DFT results

Compound, Space group, System, Method, Remark, Surface energy [J/m²]
Y₂Ni₂O₇, Fd3̄m, "(111) face, no spin", r²SCAN+U+rVV10, may be polar, 1.66
Pt₆Al₃Ge₂Si, P2₁, (201̄) face, r2SCAN meta-GGA, -, 1.54
CrBe₃₁C₁₆, I4̄3m, (211) face, r2SCAN meta-GGA, -, 2.35
IrPt₃Si₂, P4̄m2, (201) face, DFT (PBEsol), -, 2.11
BN, R3m, (11-20) surface, r2SCAN meta-GGA, -, 2.50
lanthanum lutetium oxide, Pnma, (001) face, r2SCAN meta-GGA, -, 1.30
RaPdSi, P2₁/c, (100) face, r2SCAN meta-GGA, -, 0.46
ScGa3O6, Pna21, (011) surface, r2SCAN meta-GGA, -, 1.15